DFT-HSE06 run on CdAg2GeS4 [No. 33], point defect Au_Cd, on 1 of 4 sublattice sites finished: energy of substitution = 2.57 eV
r2SCAN+D3(BJ)-ATM run on Al3Au2RhZrHf2 [No. 38], point defect Ta_Zr, on 1 of 4 sublattice sites finished: energy of substitution = 1.47 eV
DFT (LDA) run on CuBa2LiP2 [No. 187], point defect Zn_Li, on 1 of 4 sublattice sites finished: energy of substitution = 0.33 eV
DFT (LDA) run on BiCu2YO2Se2 [No. 99], point defect P_Se (site 1 of 2), on 1 of 8 sublattice sites (remark: doubtful: it includes the strain energy of another functional's geometry) finished: energy of substitution = 0.94 eV
r2SCAN+D3(BJ)-ATM run on InRuZrSc [No. 99], point defect Ti_Sc, on 1 of 8 sublattice sites finished: energy of substitution = 0.73 eV
DFT-HSE06 run on In5N3P2 [No. 8], point defect Sn_In (site 3 of 5), on 1 of 15 sublattice sites finished: energy of substitution = 0.37 eV
PET-MAD-S 1.6 (machine-learned potential) run on InZnAgSe3 [No. 8], point defect Hg_In, on 1 of 6 sublattice sites finished: energy of substitution = 1.42 eV
DFT-PBEsol run on D019 Co3Mo [No. 194], vanadium dopant on a Mo site, on 1 of 6 sublattice sites finished: energy of substitution = -0.45 eV
optB88-vdW run on TaZrS2Te2 [No. 156], vanadium dopant on a Ta site, on 1 of 4 sublattice sites (remark: doubtful: it includes the strain energy of another functional's geometry) finished: energy of substitution = -0.34 eV
DFT-HSE06 run on L12 Pt3Co, point defect Fe_Co, on 1 of 8 sublattice sites (remark: doubtful: it includes the strain energy of another functional's geometry) finished: energy of substitution = -0.30 eV
GAM run on AuZr4As [No. 124], point defect Nb_Zr, on 1 of 16 sublattice sites (remark: doubtful: it includes the strain energy of another functional's geometry) finished: energy of substitution = 0.66 eV
MACE-MPA-0 (machine-learned potential) run on ordered InAs0.75Sb0.25 [No. 121], point defect Sn_As (site 2 of 2), on 1 of 12 sublattice sites finished: energy of substitution = 0.69 eV
vdW-DF3-opt1 run on Pd5S2 [No. 2], point defect Cu_Pd (10-fold site), on 1 of 20 sublattice sites (remark: doubtful: it includes the strain energy of another functional's geometry) finished: energy of substitution = 0.10 eV
HSE06+D3(BJ) run on Zr2Hf2S5Se3 [No. 156], point defect As_S (site 5 of 5), on 1 of 15 sublattice sites (remark: doubtful: it includes the strain energy of another functional's geometry) finished: energy of substitution = 3.34 eV
DFT-PBEsol run on GaB2P3 [No. 8], point defect Sn_P (site 2 of 6), on 1 of 12 sublattice sites finished: energy of substitution = 2.15 eV
DFT-PBEsol run on ScBr3, point defect O_Br in a sheet, on 1 of 24 sublattice sites finished: energy of substitution = 0.36 eV
PET-OMat-S (machine-learned potential) run on Ti3Sn [I4/mmm], Mg substituting for Ti (site 1 of 2), 1 in 27 finished: energy of substitution = 0.49 eV
DFT-PBEsol run on In2Ag3Au2 [No. 12], point defect Cu_Ag (next to 5 Ag, 4 Au and 3 In), on 1 of 12 sublattice sites finished: energy of substitution = 0.28 eV
DFT-HSE06 run on MoB3 [No. 166], point defect C_B, on 1 of 24 sublattice sites finished: energy of substitution = 1.23 eV
DFT-PBEsol run on SrBeF4 [P21/c], Al substituting for Be, 1 in 8 finished: energy of substitution = 2.72 eV
SevenNet-l3i5 (machine-learned potential) run on MoWSTe3 [No. 156], point defect Br_S (next to 3 Mo), on 1 of 6 sublattice sites (remark: doubtful: it includes the strain energy of another functional's geometry) finished: energy of substitution = 0.46 eV
DFT-HSE06 run on LaCo4B [P6/mmm], Ba substituting for La (20-fold site), 1 in 6 (remark: doubtful: it includes the strain energy of another functional's geometry) finished: energy of substitution = -1.27 eV
PET-MAD-S 1.6 (machine-learned potential) run on A15 IrTi3, point defect Zr_Ir, on 1 of 8 sublattice sites finished: energy of substitution = 3.61 eV
DFT-r2SCAN run on Cu2MgSiSe4 [No. 31], point defect Co_Cu, on 1 of 8 sublattice sites finished: energy of substitution = 0.64 eV